| Compound | Space group | Method | Result |
|---|---|---|---|
| BaLa2Se4 | I-42d | HSE06 | calculated smallest valence-to-conduction band separation at the same k-point 2.60 eV; calculated E_gap with SO coupling 2.43 eV |
| BaMgCdTe3 | Cmcm | r2SCAN | calculated smallest valence-to-conduction band separation at the same k-point 1.74 eV |